Relaxed structures from a DFT study of an O vacancy near the interface of orthorhombic Hf0.5Zr0.5O2(100) on amorphous Al2O3

They can include metastable forms and reference structures, such as a clean host or a free molecule. Learned potentials proposed many of the starting structures, and made any amorphous part.

A periodic cell (Al108Hf50O361Zr50, charge +1, net moment 1 μB), relaxed in HSE06:
569
Lattice="11.3553 11.343 0 -11.2586 11.343 0 0 0 24.4208" pbc="T T T"
O 7.155 15.269 0.049
O -7.682 8.165 0.12
O 3.621 8.168 0.107
O -3.803 8.701 0.117
O -6.824 10.771 0.086
O 4.471 10.766 0.105
O -5.041 12.915 0.106
O 6.296 12.862 0.106
O -2.713 17.581 0.137
O 1.381 3.389 0.156
O -2.696 6.102 0.16
O 1.422 14.736 0.172
O 4.754 15.819 0.241
O -6.515 15.885 0.183
O 10.063 10.06 0.338
O 6.857 8.706 0.363
O -1.232 10.07 0.386
O -0.184 6.454 0.509
O -9.492 10.987 0.524
O 1.799 10.987 0.521
O -2.303 13.539 0.458
O 9.054 13.526 0.503
O -0.168 17.815 0.522
Zr 6.426 10.975 0.948
Zr -4.883 11.074 0.933
Zr -2.446 4.245 1.142
Zr 4.117 6.403 1.054
Zr -9.346 12.991 1.133
Zr 1.959 12.978 1.132
Zr -2.421 15.646 1.129
Zr 4.199 17.707 1.058
Zr -0.208 8.308 1.222
Zr -0.128 19.679 1.225
Hf 1.059 5.063 1.405
Hf 1.111 16.41 1.425
Hf -3.755 7.216 1.504
Hf -8.041 9.726 1.462
Hf 3.244 9.733 1.471
Hf -1.389 11.968 1.542
Hf 5.603 14.33 1.459
Hf -5.711 14.369 1.452
Hf 9.919 11.963 1.553
Hf -3.611 18.684 1.604
O -7.475 13.204 1.787
O 3.822 13.161 1.81
O 5.998 6.248 2.017
O 8.176 10.921 1.975
O -3.152 10.976 1.956
O -0.667 4.049 2.076
O 1.536 8.607 2.061
O -0.643 15.393 2.057
O 1.602 19.95 2.07
O -5.384 6.208 2.246
O -1.86 7.93 2.412
O -1.774 19.313 2.443
O 0.42 1.156 2.484
O 2.778 5.658 2.494
O -6.208 10.223 2.457
O 5.085 10.2 2.492
O 0.461 12.497 2.486
O -3.954 14.784 2.518
O 2.842 16.993 2.523
O 7.358 14.749 2.56
O -7.448 8.013 2.743
O 3.854 7.999 2.73
O 6.102 12.549 2.728
O -5.212 12.592 2.714
O 1.623 3.411 2.78
O -2.946 5.671 2.79
O 1.657 14.766 2.788
O -2.875 17.035 2.803
O -0.663 21.636 2.844
O -0.757 10.309 2.869
O 0.374 6.425 3.083
O -4.2 8.562 3.098
O 2.647 10.95 3.114
O -8.647 10.966 3.102
O -6.377 15.379 3.147
O 0.431 17.76 3.092
O 7.15 8.567 3.225
O -1.867 13.135 3.193
O 9.445 13.102 3.215
O 4.933 15.293 3.197
Zr -2.506 9.661 3.711
Zr -6.902 11.977 3.733
Zr 4.396 11.984 3.733
Zr -0.161 2.895 3.778
Zr 2.103 7.437 3.782
Zr 8.852 9.702 3.769
Zr -0.116 14.242 3.772
Zr -4.665 16.487 3.814
Zr 2.17 18.774 3.796
Zr -4.721 5.126 3.855
Hf 3.077 4.095 4.098
Hf -1.425 6.372 4.072
Hf -5.966 8.646 4.091
Hf 5.324 8.671 4.098
Hf -10.481 10.907 4.095
Hf 0.802 10.906 4.102
Hf -3.691 13.192 4.073
Hf 7.603 13.19 4.084
Hf 3.129 15.431 4.111
Hf -1.353 17.714 4.107
O 5.443 6.604 4.622
O 0.961 8.873 4.646
O -3.564 11.133 4.626
O -8.042 13.386 4.616
O 3.24 13.375 4.628
O -1.281 4.347 4.665
O -5.841 6.621 4.711
O 7.742 11.131 4.657
O -1.227 15.698 4.671
O 1.013 20.216 4.652
O 0.168 1.287 5.118
O 2.423 5.831 5.1
O -2.078 8.108 5.082
O -6.599 10.396 5.109
O 4.692 10.404 5.132
O 0.197 12.638 5.118
O -4.317 14.911 5.133
O 2.475 17.174 5.122
O -2.019 19.455 5.112
O 6.993 14.884 5.182
O 1.332 3.552 5.402
O -3.2 5.835 5.376
O -7.735 8.127 5.387
O 3.575 8.126 5.382
O -0.918 10.376 5.444
O 10.379 10.379 5.424
O 5.865 12.644 5.389
O -5.43 12.651 5.38
O 1.376 14.895 5.413
O -3.153 17.188 5.375
O -0.162 6.586 5.798
O -4.66 8.872 5.795
O 6.604 8.859 5.836
O -9.187 11.105 5.82
O 2.099 11.102 5.829
O -2.413 13.391 5.817
O 8.911 13.389 5.823
O -6.899 15.651 5.814
O 4.41 15.651 5.832
O -0.105 17.93 5.815
Zr -2.554 4.092 6.413
Zr 4.235 6.366 6.392
Zr -0.292 8.637 6.404
Zr -4.786 10.907 6.394
Zr 6.509 10.905 6.412
Zr -9.298 13.139 6.404
Zr 2.005 13.134 6.409
Zr -2.51 15.441 6.409
Zr 4.286 17.71 6.412
Zr -0.239 19.984 6.415
Hf 0.967 5.151 6.719
Hf -3.535 7.425 6.713
Hf -8.038 9.701 6.746
Hf 3.263 9.705 6.75
Hf -1.277 11.97 6.724
Hf 10.032 11.972 6.728
Hf -5.766 14.228 6.738
Hf 1.022 16.486 6.733
Hf -3.487 18.775 6.72
Hf 5.546 14.224 6.751
O 6.079 6.272 7.232
O -0.719 4 7.304
O -5.22 6.276 7.259
O 1.538 8.606 7.3
O -2.989 10.844 7.317
O 8.321 10.838 7.322
O -7.471 13.08 7.301
O 3.831 13.078 7.312
O -0.681 15.348 7.307
O 1.591 19.949 7.306
O 0.465 1.126 7.721
O 2.74 5.686 7.684
O 0.504 12.468 7.725
O -3.999 14.771 7.734
O 2.788 17.018 7.707
O -1.774 7.961 7.757
O -6.249 10.216 7.789
O 5.052 10.216 7.81
O 7.317 14.763 7.753
O -1.72 19.305 7.769
O -2.849 5.68 7.987
O -7.402 7.965 8.007
O 3.903 7.967 8.005
O -0.661 10.215 8.038
O -5.114 12.509 8.045
O 6.192 12.503 8.05
O -2.809 17.029 7.989
O -0.604 21.558 8.028
O 1.62 3.404 8.055
O 1.66 14.745 8.064
O 0.394 6.305 8.443
O -4.128 8.53 8.448
O 7.182 8.524 8.462
O -8.606 10.827 8.492
O 2.696 10.827 8.498
O -1.85 13.129 8.477
O 9.465 13.123 8.48
O -6.352 15.342 8.477
O 4.958 15.338 8.49
O 0.441 17.647 8.454
Zr -0.186 2.872 9.049
Zr -4.668 5.162 9.013
Zr 2.134 7.387 9.006
Zr -4.625 16.507 9.008
Zr 2.182 18.727 9.013
Zr -2.453 9.715 9.085
Zr 8.857 9.717 9.088
Zr -6.859 11.927 9.052
Zr 4.443 11.93 9.061
Zr -0.145 14.213 9.052
Hf -10.468 10.817 9.298
Hf 0.832 10.816 9.301
Hf 3.114 4.001 9.371
Hf -1.409 6.393 9.354
Hf -5.908 8.575 9.408
Hf 5.394 8.581 9.411
Hf -3.642 13.191 9.421
Hf 7.668 13.193 9.423
Hf 3.16 15.345 9.377
Hf -1.364 17.737 9.359
O -5.913 6.539 9.832
O 5.395 6.542 9.826
O 0.954 8.814 9.924
O -8.044 13.314 9.947
O 1.001 20.158 9.924
O -1.213 4.373 10.001
O -3.577 11.174 9.982
O 7.729 11.173 9.986
O 3.258 13.315 9.959
O -1.172 15.715 10.005
O 2.473 5.737 10.23
O 2.518 17.079 10.24
O 0.219 1.198 10.288
O 0.259 12.541 10.293
O -4.211 14.939 10.329
O 7.104 14.939 10.331
O -1.992 8.12 10.413
O -1.946 19.464 10.42
O -3.224 5.889 10.544
O -6.55 10.335 10.505
O 4.753 10.34 10.518
O -3.18 17.231 10.549
O -0.984 10.437 10.637
O 10.322 10.439 10.631
O 1.324 3.484 10.724
O -7.767 8.061 10.666
O 3.544 8.064 10.669
O -5.506 12.693 10.73
O 5.801 12.697 10.731
O 1.365 14.828 10.73
O -4.51 8.903 11.005
O 6.791 8.903 11.014
O -0.167 6.619 11.173
O -9.183 10.93 11.191
O 2.12 10.928 11.201
O -2.359 13.368 11.167
O 8.955 13.369 11.163
O -6.878 15.581 11.228
O 4.424 15.578 11.236
O -0.124 17.959 11.18
Zr -9.381 12.904 11.532
Zr 1.918 12.902 11.538
Zr 4.11 6.279 11.64
Zr 4.155 17.62 11.641
Zr -0.19 20.102 11.649
Zr -2.68 4.16 11.654
Zr -0.235 8.758 11.651
Zr -4.786 10.862 11.71
Zr 6.52 10.863 11.71
Zr -2.631 15.503 11.657
Hf 0.8 5.056 11.891
Hf 0.844 16.396 11.902
Hf -3.425 7.418 11.96
Hf -3.379 18.762 11.965
Hf -7.914 9.539 12.114
Hf 3.396 9.54 12.126
Hf -1.254 11.952 12.183
Hf 10.056 11.957 12.182
Hf -5.933 14.076 12.236
Hf 5.358 14.067 12.247
O -5.4 6.847 12.337
O 5.908 6.843 12.345
O -0.853 4.132 12.657
O 2.358 5.927 12.731
O -2.863 10.677 12.707
O 8.443 10.689 12.72
O -0.811 15.467 12.665
O 2.405 17.266 12.735
O 1.512 8.539 12.794
O -7.845 13.33 12.766
O 3.446 13.319 12.782
O 1.557 19.879 12.789
O 0.384 1.649 12.925
O 0.423 12.988 12.932
O -4.158 14.731 12.971
O 7.143 14.716 12.96
O -2.997 5.705 13.094
O -1.626 8.082 13.122
O -0.185 10.353 13.117
O -2.938 17.052 13.103
O -1.578 19.436 13.125
O -0.134 21.7 13.11
O -6.103 9.793 13.175
O 5.211 9.785 13.192
O 6.14 12.248 13.229
O -5.141 12.258 13.229
O -7.491 7.704 13.433
O 3.819 7.702 13.437
O -3.914 8.251 13.833
O 7.394 8.257 13.836
O -1.883 1.978 13.906
Al -0.345 2.988 13.945
O 1.364 3.876 13.919
Al -5.678 7.801 13.887
Al 5.631 7.809 13.895
O -8.435 10.438 13.902
O 2.878 10.435 13.916
O -1.844 13.317 13.92
O 1.402 15.217 13.924
Al -0.305 14.323 13.957
Al 2.157 18.503 14.049
Al 2.115 7.16 14.051
Al -2.631 9.506 14.078
Al 8.671 9.512 14.087
O -6.843 15.149 14.144
Al 2.89 2.914 14.192
Al 1.205 9.912 14.202
Al 2.921 14.243 14.21
O 4.447 15.137 14.152
Al 1.251 21.254 14.193
Al -3.353 14.073 14.379
Al 7.956 14.064 14.364
O 0.317 6.375 14.469
O 0.356 17.714 14.464
Al -3.632 5.744 14.74
Al -1.129 7.353 14.735
Al -3.574 17.08 14.746
Al -1.076 18.707 14.728
O -5.386 6.08 14.788
O 5.937 6.085 14.801
Al -4.857 11.683 14.862
Al 6.439 11.664 14.856
Al -7.092 9.94 15.005
Al 4.211 9.937 15.031
Al 4.486 5.176 15.215
Al 4.515 16.517 15.207
O 1.591 8.421 15.295
O -3.524 10.558 15.256
O 7.779 10.551 15.277
O 1.623 19.765 15.288
O -3.231 4.141 15.408
Al 0.963 4.966 15.408
O 2.765 5.81 15.368
O -1.272 9.048 15.396
O -3.172 15.484 15.439
Al 1 16.308 15.411
O 2.797 17.158 15.366
O -1.226 20.401 15.4
O -6.032 8.523 15.486
O 5.276 8.519 15.503
O 7.044 13.146 15.506
O -4.284 13.176 15.529
O -0.511 3.88 15.585
O -10.528 10.972 15.638
O 0.784 10.966 15.647
O -8.896 13.44 15.551
O 2.371 13.445 15.573
O -0.466 15.212 15.602
O -2.384 6.591 15.73
O -2.332 17.949 15.728
O -6.245 11.308 15.811
O 5.067 11.304 15.836
O -8.071 9.92 16.526
Al -9.58 12.235 16.497
Al 1.703 12.235 16.532
Al -1.953 4.004 16.643
O 3.239 9.921 16.552
Al -0.291 9.955 16.586
Al -0.245 21.31 16.584
Al -1.893 15.317 16.683
Al -3.092 10.296 16.947
Al 2.244 19.976 16.949
O 4.465 4.899 16.972
Al -5.184 8.138 16.989
Al 6.127 8.14 17.01
Al 2.203 8.627 16.96
Al 8.21 10.307 16.971
O 4.486 16.238 16.96
O 1.165 5.225 17.227
Al -3.945 13.339 17.229
Al 7.371 13.326 17.203
O 1.195 16.583 17.232
O -2.233 2.337 17.256
O -3.451 8.622 17.317
O 7.866 8.626 17.328
O -2.193 13.664 17.319
O -4.662 6.453 17.425
O -1.495 10.891 17.429
O 9.818 10.916 17.446
O -4.591 17.801 17.445
Al 2.921 5.655 17.482
Al -6.964 10.975 17.492
Al 4.338 10.973 17.523
Al 2.956 17.002 17.48
Al -2.694 18.218 17.619
O 0.491 1.405 17.727
Al -2.758 6.873 17.67
O -3.967 11.625 17.74
O 3.081 7.374 17.79
O 0.705 9.152 17.814
O 7.353 11.635 17.787
O 0.51 12.701 17.775
O 3.117 18.722 17.78
O 0.743 20.497 17.808
O -5.963 9.397 17.925
O -8.461 11.965 17.851
O 2.847 11.979 17.873
O 6.484 14.557 17.91
Al 5.983 16.197 17.912
O -2.344 5.071 17.989
O 5.348 9.386 17.955
O -4.815 14.565 18.006
Al -5.317 16.222 17.961
O -2.288 16.431 18.001
Al -1.174 1.232 18.151
Al -1.16 12.511 18.246
O -0.988 7.131 18.266
O -0.962 18.495 18.284
Al 0.209 5.836 18.601
Al 0.243 17.198 18.608
O -6.2 11.599 19.012
O 5.104 11.557 19.062
Al -9.611 12.424 19.158
Al 1.692 12.434 19.19
O 3.097 5.331 19.303
Al 0.03 8.319 19.306
O 3.139 16.689 19.306
Al 0.062 19.678 19.313
O 1.199 6.984 19.498
Al -4.354 11.412 19.451
Al 6.949 11.411 19.505
O 1.24 18.346 19.499
Al -6.309 9.212 19.611
Al 5 9.216 19.647
O 1.657 2.828 19.748
O -3.344 6.801 19.726
O -5.418 16.291 19.737
O 5.898 16.276 19.679
O -1.138 2.067 19.754
O -0.477 4.704 19.764
Al 3.038 7.24 19.77
O -8.088 9.198 19.837
O -1.052 13.46 19.786
O 1.714 14.193 19.759
O -0.432 16.092 19.798
O -3.349 18.139 19.846
Al 3.09 18.587 19.754
O -6.333 7.473 19.88
O 4.967 7.47 19.923
O 3.214 9.2 19.856
O -10.773 11.178 19.937
Al -2.284 5.124 19.953
O 0.535 11.184 19.994
O -2.446 11.508 19.971
Al -2.246 16.493 19.987
O -1.487 8.888 20.142
O 8.778 11.479 20.1
Al 3.042 3.861 20.236
Al 3.099 15.222 20.249
O -1.462 20.242 20.174
O -3.194 3.676 20.319
O -4.422 12.932 20.332
O -6.819 14.149 20.291
O 4.488 14.163 20.328
O -3.141 15.033 20.317
Al 0.054 3.169 20.398
Al -5.016 6.453 20.351
O -4.877 9.991 20.354
O 6.459 9.958 20.398
Al -6.827 12.398 20.435
O 6.829 12.957 20.37
Al 0.124 14.559 20.423
Al -4.977 14.664 20.385
Al 6.25 6.449 20.469
O -8.508 11.883 20.508
O 2.808 11.893 20.531
Al 4.496 12.408 20.469
Al 6.311 14.71 20.467
Al 10.263 10.603 20.62
Al -2.647 13.307 20.627
Al 8.624 13.288 20.646
Al -9.25 10.238 20.733
Al 2.044 10.243 20.749
Al -1.046 10.571 20.663
O 0.806 8.939 20.972
O 0.858 20.3 20.959
Al -2.415 7.686 21.143
Al -2.389 19.029 21.201
O -1.999 5.983 21.561
O -1.96 17.33 21.618
O 2.982 7.17 21.801
O 3.054 18.528 21.82
O 2.506 4.273 21.934
O 2.57 15.64 21.947
O -6.263 11.622 21.954
O 5.057 11.613 21.99
O 0.187 2.74 22.113
O -4.903 6.247 22.088
O -3.571 8.699 22.051
Al -4.988 10.283 22.102
Al 6.311 10.251 22.14
O 0.262 14.138 22.14
O 7.7 8.605 22.228
O -5.02 14.714 22.233
O 6.259 14.852 22.286
O -5.021 17.565 22.271
O 0.449 6.339 22.445
Al 0.26 8.1 22.407
O -8.535 10.094 22.416
O 2.745 10.107 22.431
O -1.024 10.552 22.416
O 10.35 10.628 22.377
O -2.478 13.383 22.389
O 8.765 13.387 22.419
Al 0.363 19.45 22.397
O 5.222 8.876 22.513
O 0.51 17.694 22.46
Al 2.108 5.882 22.64
O -6.016 8.886 22.56
Al 2.172 17.24 22.658
Al 3.525 8.547 22.796
Al -7.718 8.553 22.814
Al 1.765 2.96 22.905
O -1.45 7.975 22.904
Al 1.844 14.328 22.926
O -1.357 19.391 22.858
Al -4.725 7.771 23.12
Al -7.62 11.477 23.1
Al 3.678 11.474 23.119
Al 8.994 9.693 23.246
Al -1.262 5.993 23.287
Al 6.421 7.774 23.257
Al -5.27 16.101 23.305
Al -1.207 17.371 23.305
Al -1.138 2.463 23.428
Al -2.463 9.575 23.404
O 7.492 10.782 23.396
O -3.879 10.875 23.377
O -8.538 12.934 23.385
O 2.781 12.946 23.403
Al -3.899 13.754 23.416
Al -1.064 13.836 23.427
Al 7.306 13.813 23.385
Al 6.1 16.31 23.415
O -1.277 4.221 23.778
O 0.806 8.926 23.83
Al 0.238 10.67 23.821
O -1.259 15.604 23.793
O 0.874 20.282 23.832
Al 0.342 22.034 23.828
O -0.161 1.088 24.237
O -0.129 12.439 24.234
O -5.381 6.671 24.344
O 2.418 5.817 24.364
O -4.131 15.282 24.409
O 2.455 17.169 24.388
